H in an interstitial position in monoclinic hafnia ([defect] = 1×10²⁰ cm⁻³, q = -1, ignoring scattering from mobile carriers) was studied in HSE06 (partly with r2SCAN force constants) + T-matrix and Boltzmann transport (remark: the same calculation in r2SCAN missed its lab check on dopants that give free carriers; the defect's scattering is probably a little low; the host's anharmonic force constants fit less well than usual), where its ⟨τph-def⁻¹⟩ at 1.5 THz equals 2.9 ns⁻¹, its ⟨τph-def⁻¹⟩ at 2 THz equals 22 ns⁻¹, its ⟨τph-def⁻¹⟩ at 3 THz equals 38 ns⁻¹, its ⟨τph-def⁻¹⟩ at 4 THz equals 42 ns⁻¹, its ⟨τph-def⁻¹⟩ at 6 THz equals 59 ns⁻¹ and its ⟨τph-def⁻¹⟩ at 8 THz equals 83 ns⁻¹.
Within LAK on r2SCAN geometries, an O atom (neighbours In at 2.04 Å (which has 5 O), In at 2.07 Å (4 O), In at 2.25 Å (4 O); 3.54 Å from the defect) at an O vacancy (charge 0; the missing O was bonded to 2 In and 1 Ga; nearest metals In at 1.8 Å, In at 2.3 Å, Ga at 2.6 Å, Ga at 3.0 Å and Ga at 3.3 Å) in amorphous phase of In-Ga-Zn-O with 3:2:1 cation stoichiometry (remark: such values missed their lab check; a learned potential made the glass; it may ionize in a larger cell) is found to have a ¹⁷O quadrupole coupling constant (C_Q) of 5.45 MHz and an asymmetry parameter η of the electric field gradient tensor of 0.56.
A surface Mo atom (bonded to 10 Mo, and to 2 C of the adsorbate; 0.2 Å above the adsorbate-free surface's top heavy atom; one of 2 alike) beside intact adsorbed MgCp2 on clean Mo(110) (adsorbed at an areal density of 0.89/nm²) was studied in RPBE ΔSCF on r2SCAN+rVV10 geometries (remark: its lab check passed, but had no case like this; partly dissociated, with a bond stretched by over 18%), where its Fermi-referenced Mo 3d5/2 XPS binding energy calibrated to a single measured peak equals 227.80 eV and its Mo 3d5/2 core-level shift with respect to the substrate line equals -0.09 eV.
The reaction O-H* + O-AlMe2* → (O)2AlMe* + CH4 (later ligand exchange; following O-H* + AlMe3 → O-AlMe2* + CH4; the grafted Al is bonded to one O and one OH of the surface) on amorphous InGaZnO₄ with an areal OH density of 6.9 groups/nm² (A = 1.16 nm² per surface cell) was studied in transition-state theory on RPBE//r2SCAN+rVV10 (remark: r2SCAN+rVV10 missed its lab check on barriers; one patch of a glass that a learned potential made), where its base-10 logarithm of the barrier-crossing rate constant in s⁻¹ at 100 °C equals -5.6, its base-10 logarithm of the barrier-crossing rate constant in s⁻¹ at 200 °C equals -2.0, its base-10 logarithm of the barrier-crossing rate constant in s⁻¹ at 300 °C equals 0.3 and its base-10 logarithm of the barrier-crossing rate constant in s⁻¹ at 400 °C equals 2.0.
The reaction [C4H9S]* + CoCp(CO)2 → C5H5* + [C4H9S]Co(CO)2 (CoCp(CO)2 = dicarbonyl(cyclopentadienyl)cobalt) at a full inhibitor layer of butanethiol (bound by BuSH → C4H9S* + ½ H2; 5.7 per nm²) on clean Ru(0001) (A = 1.57 nm² per cell) was studied in rev-vdW-DF2//r2SCAN+rVV10 (remark: not checked against measurements; other bonds change too), where its ΔE_rxn (separated reactants → separated products) equals 2.39 eV.
gaseous Ga(vinyl) (name: vinylgallium) was studied in binary-encounter-Bethe (BEB) theory on Hartree-Fock orbitals with an ωB97M-V threshold (remark: not checked against measurements), where its Maxwell-averaged electron ionisation rate coefficient ⟨σv⟩ at Te = 2 eV equals 6.3e-16 m³/s, its Maxwell-averaged electron ionisation rate coefficient ⟨σv⟩ at Te = 3 eV equals 3.6e-15 m³/s, its Maxwell-averaged electron ionisation rate coefficient ⟨σv⟩ at Te = 5 eV equals 1.8e-14 m³/s and its Maxwell-averaged electron ionisation rate coefficient ⟨σv⟩ at Te = 10 eV equals 7.3e-14 m³/s.
Within r2SCAN-D4//ωB97X-D3(BJ), gaseous IrF6 (name: iridium hexafluoride) (remark: the doublet is spin-contaminated, so the true gap may differ much) is found to have a doublet-state electronic energy with respect to the quartet state of 0.46 eV.
the reaction CHC(O)CF2O* → CHC(O)CFO* + F* on Cu(111) was studied in RPBE//rev-vdW-DF2 (remark: not checked against measurements), where its ΔrE for separately adsorbed species equals -0.90 eV.
Within r2SCAN+rVV10 on rev-vdW-DF2 geometries, an ordered monolayer of the phosphonic acid C11H25O3P (R-PO(OH)2 → RPO3H* + ½ H2, R = undecyl) on bare Co(0001) (4.76 molecules per nm², 1 per cell) (remark: not checked against measurements; uncertain by about 0.2 μB) is found to have an adsorption-induced change in the spin magnetic moment of the ferromagnetic slab of 0.3 μB per molecule.
An O atom (bonded to 3 Ga; 2.84 Å from the defect) at an O vacancy holding one H (charge +1; as H on metal; the missing O was bonded to 1 In, 1 Ga and 2 Zn; nearest metals Ga at 1.7 Å, Zn at 2.1 Å, Zn at 2.3 Å, In at 2.8 Å and Ga at 3.5 Å) in amorphous In-Ga-Zn oxide (In:Ga:Zn = 1:3:2) was studied in HSE06 on r2SCAN geometries (remark: such values missed their lab check; a learned potential made the glass), where its ¹⁷O quadrupole coupling constant (C_Q) equals 6.39 MHz.
Within r2SCAN+rVV10//rev-vdW-DF2, the reaction Ti(N(CH3)2)2* → Ti(CH3NCH2)(N(CH3)2)* + H* on Al-terminated γ-TiAl(110) (remark: this method puts whole depositions too far uphill; the energy of spin polarization is rev-vdW-DF2's; the slab's lower magnetic state isn't used) is found to have a ΔrE for separately adsorbed species of -0.32 eV.
a neutral Al atom interacting with a neutral Zr atom in vacuum (lowest-energy electronic solution found, head-on encounter, energy as ECM) was studied in scalar-relativistic r2SCAN (remark: not checked against measurements), where its apsis of the collision at 300 eV equals 0.737 angstrom, its apsis of the collision at 1000 eV equals 0.508 angstrom and its apsis of the collision at 3000 eV equals 0.3343 angstrom.